Task: estimate the ωB97M-V//ωB97X-D3(BJ) result for the gas-phase dissociative ionization e⁻ + Ni(CO)3(thf) → Ni(CO)3⁺ + THF + 2 e⁻ (thf: tetrahydrofuran) (remark: not checked against measurements; the double hybrid and the other functionals disagree).
Answer: minimum energy thermochemically required for the reaction at 0 K 7.94 eV

Q: What does r2SCAN meta-GGA give for a complex of the N interstitial and a Si-on-Hf substitution in m-HfO2 (charge +2, C1 symmetry, local vibrational mode: the highest of 4) (remark: its lab check passed, but had no case like this)?
A: The ν_harm(¹⁵N) − ν_harm(¹⁴N) for isotopic substitution of the defect N is -28.2 cm^-1 and the harmonic vibrational frequency shift on substituting ³⁰Si for the defect's ²⁸Si is -1.4 cm^-1.

Q: What does harmonic transition-state theory on rev-vdW-DF2 give for the reaction Al(CH3)3I* + MoO2I* → Al(CH3)2I* + MoO2(CH3)I* on Mo(110) (remark: this method missed its lab check on barriers; an adsorbate has partly split; a pose with a barely broken bond is lower; a bond is so stretched that an adsorbate may be little more than its pieces; close to its periodic image, so may depend on the cell's size; the path may rise further; the barrier may be far too high, as the path may not begin at the reactant's lowest pose; only an estimate, as no saddle converged; a reactant or product has no intact minimum)?
A: The log10 of the forward rate coefficient in s⁻¹ per surface site at 200 °C, for unit coverages of the reactants is 8.5, the log10 of the forward rate coefficient in s⁻¹ per surface site at 300 °C, for unit coverages of the reactants is 9.1 and the log10 of the forward rate coefficient in s⁻¹ per surface site at 400 °C, for unit coverages of the reactants is 9.4.

Task: estimate the r²SCAN-D4//ωB97X-D3(BJ) result for the gas-phase DEA reaction ZrClI + e⁻ → ZrI + Cl⁻ (remark: not checked against measurements; a ground state's spin is unsure).
Answer: minimum energy thermochemically required for the reaction at 0 K 1.68 eV

Task: estimate the r²SCAN ΔSCF on r²SCAN+rVV10 geometries result for a C atom (bonded to 3 H and Al; one of 3 alike) of intact adsorbed AlMe3 on hydroxyl-terminated MgO(111) with 13.1 bridging OH groups per square nanometer (adsorbate coverage of 1.09 per nm²) (remark: not checked against measurements).
Answer: C 1s CLS (reference: C bonded to 3 H and Al in TMAl gas) -3.07 eV, initial-state contribution to ΔE_B(C 1s), referenced to the C site with one Al and 3 H neighbors in Al(CH3)3(g) -2.17 eV and final-state (screening) part of the C 1s shift (relative to C bonded to 3 H and Al in gaseous AlMe3) -0.90 eV

Task: estimate the r²SCAN+rVV10//rev-vdW-DF2 result for the reaction Al(C2H5)* + H* → Al* + C2H6* on Al-terminated Al3Ti(110) (remark: this method puts whole depositions too far uphill).
Answer: reaction energy with each species adsorbed separately 0.02 eV

Task: estimate the ωB97M(2)//PBE0-D3(BJ) result for the gas-phase reaction GeMe2(NMe2)2 → GeMe(NMe2)2 + Me.
Answer: DH_298 (bond dissociation enthalpy) 330.2 kJ/mol

Q: What does transition-state theory on HSE06-D3(BJ)//r²SCAN+rVV10 give for bis(cyclopentadienyl)dihydridomolybdenum adsorbed on a full inhibitor layer of bis(dimethylamino)dimethylsilane (bound by SiMe2(NMe2)2 + H* → SiC4H12N* + C2H7N; 1.8 per nm²) on amorphous Al2O3 with 7.2 OH per 100 Å² of surface (1.11 nm² surface unit cell, gas-phase pressure of 10 Pa) (remark: not checked against measurements; one patch of a glass that a learned potential made; the slab has a lower form; with estimated vibrations)?
A: The log₁₀ of the equilibrium fractional surface coverage of the undissociated molecule at 250 °C, reactions excluded is -7.8.

Task: estimate the PBEsol on HSE06 geometries result for a complex of a N-on-O substitution and a Ge-on-In substitution in bixbyite In2O3 in No. 206 (charge +3, spin 1/2, on the In site with 6 O at a mean 2.19 Å, about C1 symmetry, nucleus: In with 5 O at 2.12 to 2.15 Å, 2.88 Å from the atom with the most spin).
Answer: ¹¹⁵In nuclear quadrupole coupling constant 223 MHz and ∫(ρ↑ − ρ↓) dV over the atom's Voronoi cell 0.003 electrons

Q: What does ωB97M(2)//PBE0-D3(BJ) give for the gas-phase reaction Ru(C2Me2)(CO)4 → Ru(CO)4 + butyne (C2Me2: 2-butyne, butyne: 2-butyne) (remark: this method missed its lab check)?
A: The DH_298 (bond dissociation enthalpy) is 119.2 kJ/mol.

Task: estimate the HISS result for a Se-on-O substitution in ZnGaInO4 in No. 10 (ordered-cation cell, O site, neighbours 2 Ga + 2 Zn, d_avg = 2.03 Å, M = 1 μB (q = +1), M = 0 μB (q = 0), metastable at q = 0) (remark: one charge is never the lowest (negative U); such values missed their lab check).
Answer: E(q = +1, R_eq of q = 0) − E(q = +1, R_eq of q = +1) 0.82 eV, HR factor, q = +1, starting at the q = 0 geometry 26, effective mode energy in charge state +1, one-dimensional +1/0 configuration coordinate 25 meV, E(q = 0, R_eq of q = +1) − E(q = 0, R_eq of q = 0) 0.92 eV, HR factor, q = 0, starting at the q = +1 geometry 29 and effective mode energy in charge state 0, one-dimensional +1/0 configuration coordinate 26 meV

Q: What does PBE0-D3(BJ) give for the gas-phase reaction SiF4(NHMe2) → SiF4 + HNMe2?
A: The interatomic distance from silicon to the nitrogen atom of the leaving ligand in the reactant is 2.066 angstrom, the total bond order to the leaving ligand (Wiberg-Mayer analysis) is 0.39, the relaxed bond force constant k_relaxed for the bond that dissociates is 77 N/m, the Bader charge of the leaving ligand in the reactant is 0.10 e and the non-ZPE-corrected dissociation energy to fragments in their unrelaxed geometries is 170 kJ/mol.

Task: estimate the rev-vdW-DF2 result for Ru(EtCp)(dmpd) adsorbed on Ru(0001) precovered with 1.3 dmpd per nm² (1.59 nm² cell, dmpd: 2,4-dimethylpentadienyl) (remark: this method missed its lab check on clean surfaces; it binds differently on the clean surface).
Answer: change in adsorption energy relative to the clean surface (positive = weaker binding) 0.33 eV

Task: estimate the harmonic transition-state theory on RPBE//rev-vdW-DF2 result for Al(CH3)BrCl dissociation into AlBrCl and CH3 on the Al-terminated (110) surface of γ-TiAl.
Answer: log10 of the forward rate constant in s⁻¹ at 200 °C 8.2, log10 of the forward rate constant in s⁻¹ at 300 °C 8.9, log10 of the forward rate constant in s⁻¹ at 400 °C 9.4, log₁₀(k_−1/s⁻¹), reverse step, per site with θ = 1 for each reacting adsorbate, T = 300 °C 9.9 and log10 of the probability of reaction per surface impingement from the gas at 300 °C -0.7

Task: estimate the LAK + defect scattering theory result for off-center C on Si's site in Pt2Si in I4/mmm (remark: not checked against measurements; may not be converged with the cell's size; spin-orbit coupling would change it).
Answer: direction-averaged residual resistivity per atomic percent in the dilute limit 6.27 μΩ cm per at.%

Q: What does CCSD(T)//ωB97X-D3(BJ) give for the gas-phase DEA reaction CHF2CF2CH2F + e⁻ → CHF2CF2CHF + H⁻ (parent molecule: 1,1,2,2,3-pentafluoropropane) (remark: not checked against measurements)?
A: The minimum energy thermochemically required for the reaction at 0 K is 3.61 eV.

Q: What does HSE06-D3(BJ)//r²SCAN+rVV10 give for (ethylcyclopentadienyl)(pyrrolyl)ruthenium adsorbed on hydroxylated m-ZrO2(-111) slab carrying 4.5 bridging OH per nm² (in-plane cell area 1.33 nm²) (remark: not checked against measurements)?
A: The non-dissociative adsorption energy (negative if bound) is -1.86 eV.

Q: What does r²SCAN+rVV10 give for single Cu atom on freestanding h-BN monolayer with a 21.8° tilt grain boundary of pentagon-heptagon (5-7) pairs containing B-B bonds (remark: not checked against measurements)?
A: The out-of-plane diffusion barrier across the sheet from the top side, from the landing site is 3.19 eV and the through-sheet diffusion barrier from below, starting at the landing site is 2.79 eV.

Task: estimate the r2SCAN meta-GGA result for a-In-Ga-Zn-O (In:Ga:Zn = 3:1:1) containing an O_i defect (site hosting a peroxo group at defect charge 0, one O having In neighbors at 2.23 and 2.26 Å, its partner In at 2.08 Å and Ga at 2.14 Å) (remark: a learned potential made the glass; not checked against measurements, and a related check on crystals missed; a single hole may be bound too weakly; one site in one model).
Answer: defect correlation energy U_eff -0.61 eV

Q: What does r2SCAN meta-GGA give for SrTiO3 in Pm-3m (cubic perovskite structure, in shear on (110) along [001], other stresses relaxed) (remark: in r2SCAN the structure is unstable, or nearly so, even before it's strained)?
A: The τ_true(γ = 21%) is 25.3 GPa, the τ_true(γ = 24.5%) is 29.2 GPa, the τ_true(γ = 28%) is 32.7 GPa, the τ_true(γ = 31.5%) is 35.6 GPa, the τ_true(γ = 35%) is 37.9 GPa and the τ_true(γ = 38.5%) is 39.4 GPa.

Task: estimate the RPBE on r²SCAN geometries result for a Zn-on-Ti substitution in TiC in No. 225 (chemical potentials bounded by the elemental phases or spontaneous vacancy formation, competing compounds not considered) (remark: not checked against measurements).
Answer: heat of solution of bulk zinc at the Ti-rich limit 4.86 eV and heat of solution of bulk zinc at the C-rich limit 4.36 eV

Task: estimate the transition-state theory on r²SCAN+rVV10 result for the reaction SiH3(NiPr2) → SiH2(NiPr2)* + H* (SiH3(NiPr2) = (diisopropylamino)silane) at a full inhibitor layer of butanethiol (bound by BuSH → C4H9S* + ½ H2; 6.1 per nm²) on bare Cu(111) slab (1.48 nm² surface unit cell, gas-phase pressure of 10 Pa) (remark: not checked against measurements; a surface atom is drawn up, over an unknown barrier; from a constrained structure, not a true saddle; with estimated vibrations).
Answer: Arrhenius activation energy of the reaction from the adsorbed state at 250 °C 3.56 eV, log10 of the frequency factor for reaction of the adsorbed molecule in s⁻¹ at 250 °C 12.4, log10 k_fwd (k_fwd in s⁻¹, adsorbed reactant) at 250 °C -21.9 and log10 of the fraction of impinging molecules that react at 250 °C -37.2

Q: What does harmonic transition-state theory on RPBE//rev-vdW-DF2 give for *C2H5 → *C2H4 + *H on TaSi2(10-12) (Si-terminated)?
A: The log10 of the forward rate constant in s⁻¹ at 200 °C is 1.3, the log10 of the forward rate constant in s⁻¹ at 300 °C is 3.3, the log10 of the forward rate constant in s⁻¹ at 400 °C is 4.7 and the log₁₀(k_−1/s⁻¹), reverse step, per site with θ = 1 for each reacting adsorbate, T = 300 °C is 7.4.

Task: estimate the RPBE//rev-vdW-DF2 result for the ZrSi2 (1 3 0) surface in No. 63 (outer planes as cut: Si/Si/ZrSi/Si at depths of 0.0/1.5/1.7/2.7 Å, axes: 3.7 × 14.8 × 3.7 Å) (remark: not checked against measurements; the surface reconstructs far from this termination).
Answer: work function Φ 4.19 eV
When ZrSi2 (Cmcm) is measured, the work function is 3.95 eV.